When Y2PdZn5 intermetallic (Cmcm) is calculated with r²SCAN, the interband ε2 (3 eV) is 7.1 and the interband ε2 (5 eV) is 7.0.